With ωB97M-V/SMD//B3LYP-D4, we obtain for the second transition state in the aqueous cleavage of the Si-C bond of SiF3-CH2Cl (a cluster model of a low-k film, as made or after a plasma) by acid hydrolysis with H3O⁺ (3 further explicit waters, etchant at 1 mol/L, associative path; at this point: Si-O forms, Si-C breaks and H transfer) a WBI of the Si–C bond to the leaving group of 0.37, an intrinsic atomic orbital (IAO) charge on the Si center of 2.01 e and an IAO partial charge of the leaving carbon atom of -0.67 e. With rev-vdW-DF2, we obtain for the reaction NH* → H* + N* on Al/Co-terminated CoAl(110) precovered with 6.6 Al(CH3) per nm² (0.91 nm² cell) (remark: this method missed its lab check on clean surfaces' barriers; an adsorbed state may be short-lived; the barrier may be too high, as the path starts above the reactants' lowest state; the layer rearranges into a higher form than its reference, and a lower one may exist) an activation energy from the adsorbed reactant of 1.88 eV. With LDA on r²SCAN+rVV10 geometries, we obtain for the short-circuited Co(0001)/Pca2_1-HfO₂(111)/Co(0001) heterostructure (6 cation layers thick, hcp Co strained to match the film, abrupt interfaces, single domain, polarization relative to cubic fluorite) (remark: the same calculation in HSE06 missed its lab check; an electrode reconstructed) a φBn at the interface where P points from the electrode into the film of 1.65 eV, a Φn (P pointing toward the interface) of 1.73 eV, a hole barrier Φh at the interface with negative bound polarization charge of 2.64 eV and a hole barrier height for polarization directed toward the interface of 2.56 eV. With r²SCAN+rVV10//rev-vdW-DF2, we obtain for decomposition of adsorbed CH₃C to adsorbed CH₃ and adsorbed atomic carbon on Si/Ti-terminated Ti₅Si₃(0001) (remark: not checked against measurements; run without spin, with rev-vdW-DF2's change with spin added; the program warned about an electronic state; an adsorbed atom has sunk below the surface) a reaction energy for separately adsorbed reactants and products of -2.98 eV. With r²SCAN+rVV10, we obtain for polar orthorhombic (Pca21) ZrO₂ with La on 6.25% of the cation sites and Ta on 6.25% of the cation sites (Zr₂₈La₂Ta₂O₆₄ SQS supercell, one configuration, matched to the polar phase's (001) plane at 0% biaxial strain, own lowest-energy orientation) (remark: not checked against measurements) a ΔE vs. polar Pca21 film of 0.0 meV per formula unit. Calculations on the reaction Hf-O + NH3 → Hf-NH2 + H-O of one molecule with one Hf-O bond in amorphous HfAl2O5 (at one 1.95 Å bond picked for a low transition state, with the attacked Hf bonded to 6 O, and the leaving O to 1 Al and 1 Hf at an angle of 161° to the bond) with r²SCAN+rVV10 (remark: a learned potential made the glass; the attacked bond doesn't fully break) yield a calculated transition-state band gap at Γ of 4.53 eV and a calculated Γ-point electronic gap of the cell in the reaction's final state of 4.62 eV. With rev-vdW-DF2, we obtain for the reaction HCOOH* → HCOO* + H* on Ru(0001) precovered with 1.3 dmbd per nm² (1.59 nm² cell, dmbd: 2,3-dimethylbutadiene) (remark: not checked against measurements) a reaction energy for separately adsorbed reactants and products of -1.15 eV. With optB88-vdW//rev-vdW-DF2, we obtain for the reaction HfH(cyclo[CCHCHCHCH])Cl* → Hf(cyclo[CCHCHCHCH])Cl* + H* on Hf/N-terminated HfN(100) (remark: the same calculation in rev-vdW-DF2 missed its lab check) an activation energy from the adsorbed reactant of 1.08 eV.